Computed values

Task: estimate the r2SCAN+rVV10 result for Ru$_{2}$NiLa$_{6}$Cl$_{3}$ (C2/m).
Answer: bulk resistivity times mean free path along the axis where the product is largest 397 ×10⁻¹⁶ Ω m²

Q: What does r2SCAN meta-GGA give for Pt$_{2}$NdB (P6$_{2}$22) (remark: metallic, and in good metals electrons carry most of the heat)?
A: The bulk-to-shear modulus ratio is 3.35, the longitudinal sound velocity is 4.04 km/s, the transverse sound velocity is 1.87 km/s, the average acoustic velocity is 2.10 km/s, the Debye temperature is 243 K and the lower limit of lattice thermal conductivity is 0.65 W/(m K).

Task: estimate the r2SCAN meta-GGA result for CoMgY$_{2}$La (P4/mmm).
Answer: partial DOS of La 5d states at E$_{F}$ per eV and La atom 1.59, partial DOS of La 4f states at E$_{F}$ per eV and La atom 0.19, partial DOS of Y 4d states at E$_{F}$ per eV and Y atom 1.44 and partial DOS of Co 3d states at E$_{F}$ per eV and Co atom 0.41

Q: What does r2SCAN+rVV10 shifted to the HSE06 gap give for C14H20ClIrN2S (P-1)?
A: The direct optical absorption onset E$_{onset}$ at 1 μm⁻¹ is 3.12 eV, the theoretical E$_{onset}$ − E$_{g}$ is 0.06 eV, the direct optical absorption onset E$_{onset}$ at 10 μm⁻¹ is 3.50 eV, the α$_{direct}$ at λ = 589 nm is 0.00 per μm and the ideal solar cell efficiency for a 0.5 μm thick absorber with direct absorption only is 2.5 %.

Q: What does r2SCAN+rVV10 shifted to the HSE06 gap give for InNb4Te4Se4 (R3m)?
A: The RI at 589 nm (polarization ⊥ c) is 3.32 and the refractive index at 589 nm for light polarized along c is 2.97.

Task: estimate the r2SCAN meta-GGA result for BaIn6Ge2 (P4/mmm).
Answer: average atomic basin volume of barium from Bader analysis 27.9 Å³, average atomic basin volume of indium from Bader analysis 26.5 Å³ and average atomic basin volume of germanium from Bader analysis 27.4 Å³

Q: What does r2SCAN meta-GGA give for Ti4CN3 (R-3m)?
A: The small-sphere absorption in water over the 400–700 nm range is 28 μm²/μm³ and the small-sphere absorption in water over the 700–1350 nm range is 5.7 μm²/μm³.

Q: What does r2SCAN+rVV10 give for Sr6Br7Cl5 (Amm2)?
A: The electron band mass is 0.42 m_e.

Task: estimate the r2SCAN meta-GGA result for Au$_{8}$GeSb$_{2}$ (C2/m).
Answer: DOS(E$_{F}$) 0.30 per eV per atom

Q: What does r2SCAN meta-GGA give for rocksalt LiBr?
A: The G is 18.5 GPa, the E is 45.5 GPa, the Poisson coefficient is 0.23, the density is 3.50 g/cm3, the bulk modulus B is 27.9 GPa and the universal anisotropy index A^U is 0.14.
In experiments on it, the shear modulus is 15.02 GPa (NaCl structure, polycrystal, 298 K, Voigt-Reuss-Hill average of single-crystal constants, from single-crystal elastic constants), the Young's modulus is 37.67 GPa (NaCl structure, polycrystal, 298 K, Voigt-Reuss-Hill average of single-crystal constants, from single-crystal elastic constants), the Poisson's ratio is 0.255 (NaCl structure, polycrystal, 298 K, Voigt-Reuss-Hill average of single-crystal constants, from single-crystal elastic constants), the density is 3.464 g/cm³ (NaCl structure) and the bulk modulus is 23.8 GPa (NaCl structure, 298 K, adiabatic).

Task: estimate the r2SCAN+U result for V$_{2}$CrO$_{6}$ (C2).
Answer: depth of the other spin channel's band edge below the valence band maximum 1.88 eV and energy of the other spin channel's band edge above the conduction band minimum 0.40 eV

Task: estimate the r2SCAN + SOC result for GaNbCo$_{2}$ (Fm$\bar{3}$m).
Answer: spin magnetisation 0.45 T
When GaNbCo2 (Fm-3m) is measured, the saturation moment per atom is 0.347 μB (L2_1).